Ni₃Mo₂O₁₁Te (C2/m), (001) surface plane, top layer 2 O, then O, from the bulk band edges by r²SCAN+U => electron affinity 4.83 eV
Sr2ZnMoO6 (I4/m), (100) surface, ending in O over O, from the bulk band edges by DFT-HSE06 => electron affinity 3.60 eV
Sr₃SiO₅ (P4/ncc), (100) surface plane, top layer Sr, then O, from the bulk band edges by DFT-HSE06 => electron affinity -1.14 eV
BaAuScTe3 (P21/m), (001) surface, ending in Te over Te and Sc, from the bulk band edges by DFT-HSE06 => electron affinity 4.26 eV
Zn₂La₂O₅ (Pnma), (001) surface plane, top layer 2 O, then O, from the bulk band edges by DFT-r2SCAN => electron affinity 2.05 eV
RhY₂SrO₆ (P2₁/c), (001) surface plane, top layer YO, then YO, from the bulk band edges by DFT-HSE06 => electron affinity 3.65 eV
BeGeN2 (Pna21), (100) surface, ending in BeGeN2 over BeGeN2, from the bulk band edges by DFT-HSE06 => electron affinity 1.59 eV
ReSr₂LiN₄ (P2₁/m), (001) surface plane, top layer Sr, then N, from the bulk band edges by DFT-HSE06 => electron affinity 0.73 eV
olivine-type SnMg₂Se₄, (121) surface plane, top layer Se (out of 3 Se), then 2 Se (out of 3 Se) and Se, from the bulk band edges by DFT-HSE06 => electron affinity 4.37 eV
palmierite-type V₂Sr₃O₈, (0001) surface plane, top layer Sr, then 3 O, from the bulk band edges by DFT-HSE06 => electron affinity 0.08 eV
CrAlLa₃S₇ (P2₁), (001) surface plane, top layer S, then S and La, from the bulk band edges by DFT-r2SCAN => electron affinity 3.92 eV
Sr₂Ge₃O₈ (C2/m), (110) surface plane, top layer O, then O and SrGe, from the bulk band edges by DFT-r2SCAN => electron affinity 2.94 eV
Mg₄Te₃Se (P4̄m2), (114) surface plane, top layer Mg₄Te₃Se, then Mg₄Te₃Se, from the bulk band edges by DFT-HSE06 => electron affinity 3.30 eV
Ta₃TiO₆ (R3̄), (112̄0) surface plane, top layer O, then O (out of TaO₂), TaO (out of TaO₂) and TaO, from the bulk band edges by r²SCAN+U => electron affinity 4.41 eV
BeB₁₂C₂ (R3̄m), (0001) surface plane, top layer 3 B, then C, from the bulk band edges by DFT-HSE06 => electron affinity 5.05 eV
double perovskite WCuSr₂O₆, (001) surface plane, top layer CuWO₄, then O, from the bulk band edges by DFT-HSE06 => electron affinity 3.21 eV
inverse trirutile Cr2WO6 (P42/mnm), (100) surface, ending in 3 O over Cr2W, from the bulk band edges by DFT-HSE06 => electron affinity 5.69 eV
FeMg₂BaH₈ (P3̄m1), (0001) surface plane, top layer H, then Ba, from the bulk band edges by DFT-r2SCAN => electron affinity 2.14 eV
AlAg₂BSe₄ (I4̄), (110) surface plane, top layer Se, then AgB, from the bulk band edges by DFT-r2SCAN => electron affinity 3.96 eV
CdMg₂S₃ (Fdd2), (010) surface plane, top layer MgCdS₂, then S, from the bulk band edges by DFT-r2SCAN => electron affinity 3.63 eV
C₁₂H₈Hg₂I₄N₆ (P1̄), (100) surface plane, top layer I, then H, CH, CH, C, N and Hg, from the bulk band edges by DFT-HSE06 => electron affinity 4.77 eV
CaZnO2 (Pna21), (110) surface, ending in ZnO over ZnO, from the bulk band edges by DFT-r2SCAN => electron affinity 4.03 eV
In₄Ba₃O₉ (R32), (022̄7) surface plane, top layer BaIn₂O₃ (out of Ba₃In₄O₇), then O, from the bulk band edges by DFT-HSE06 => electron affinity 2.38 eV
Na5CoO2S (P4/mmm), (100) surface, ending in Na2S over Na3CoO2, from the bulk band edges by DFT-r2SCAN => electron affinity 1.32 eV
BiS₂ (C2/m), (001) surface plane, top layer S, then Bi, from the bulk band edges by r²SCAN+rVV10 => electron affinity 3.81 eV
T2-Al₂MgC₂, (101̄0) surface plane, top layer a half layer of Mg, then AlC, from the bulk band edges by DFT-HSE06 => electron affinity 1.10 eV
Mn(OH)Cl (Pnma), (101) surface, ending in Cl over Cl and H, from the bulk band edges by r²SCAN+U+rVV10 => electron affinity 2.88 eV
CrVO4-type TiPO₄, (110) surface plane, top layer P, then O, from the bulk band edges by DFT-HSE06 => electron affinity 3.50 eV
orthorhombic CdCu₂GeS₄, (120) surface plane, top layer Ge, then CuS, from the bulk band edges by DFT-r2SCAN => electron affinity 4.40 eV
IrSrTeO₆ (P312), (101̄1) surface plane, top layer 2 O, then Ir, from the bulk band edges by DFT-HSE06 => electron affinity 4.37 eV
melilite CoSr₂Ge₂O₇, (110) surface plane, top layer GeO, then 2 O, from the bulk band edges by DFT-HSE06 => electron affinity 2.31 eV
Ta₃LaSr₂O₁₁ (Immm), (010) surface plane, top layer a half layer of O, then a half layer of O and Sr₂LaTa₃O₃, from the bulk band edges by DFT-HSE06 => electron affinity 3.56 eV